Calculations on the 24 O atoms (those within 4 Å of the defect) at an O vacancy with two H 4.3 Å away (charge 0; as two H on metals; the missing O was bonded to 4 In; the metals nearest to the vacant site are In at 2.2 Å, In at 2.7 Å, In at 2.7 Å, In at 2.9 Å and Zn at 3.0 Å) in amorphous In-Zn-O with In:Zn = 1:2 with r2SCAN meta-GGA (remark: not checked against measurements; a learned potential made the glass; includes a lasting rearrangement of the glass) yield a mean initial-state ΔE$_B$(O 1s) relative to the same atoms with no defect of -0.13 eV.
Calculations on the 11 non-hydroxyl O atoms (those within 4 Å of the defect) at interstitial H (charge -1; as a hydroxyl; nearest metals Zn at 2.3 Å, Zn at 2.4 Å, Zn at 2.6 Å, Ga at 2.6 Å and Zn at 2.6 Å) in amorphous Ga-Zn-O with Ga:Zn = 1:5 with r2SCAN meta-GGA (remark: not checked against measurements; a learned potential made the glass; metals trap two of the electrons, and in HSE06 such forms are almost never as stable as charge +1; includes a lasting rearrangement of the glass; without the cell's charged background, about 0.2 eV higher per unit of positive charge) yield a mean initial-state ΔE$_B$(O 1s) relative to the same atoms with no defect of -0.05 eV.
With r2SCAN meta-GGA, we obtain for the 12 O atoms (those within 4 Å of the defect) at an O vacancy (charge +2; the missing O was bonded to 2 In and 1 Ga; nearest metals Ga at 2.1 Å, In at 2.2 Å, In at 2.3 Å, In at 3.1 Å and Zn at 3.4 Å) in amorphous phase of In-Ga-Zn-O with 3:1:1 cation stoichiometry (remark: not checked against measurements; a learned potential made the glass; without the cell's charged background, about 0.2 eV higher per unit of positive charge) a mean initial-state ΔE$_B$(O 1s) relative to the same atoms with no defect of 0.08 eV.
With r2SCAN meta-GGA, we obtain for the 10 non-hydroxyl O atoms (those within 4 Å of the defect) at interstitial H (charge -1; as a hydroxyl; nearest metals Ga at 2.3 Å, Zn at 2.5 Å, Zn at 3.0 Å, In at 3.2 Å and Zn at 3.4 Å) in amorphous phase of In-Ga-Zn-O with 1:3:2 cation stoichiometry (remark: not checked against measurements; a learned potential made the glass; metals trap two of the electrons, and in HSE06 such forms are almost never as stable as charge +1; without the cell's charged background, about 0.2 eV higher per unit of positive charge) a mean initial-state ΔE$_B$(O 1s) relative to the same atoms with no defect of 0.00 eV.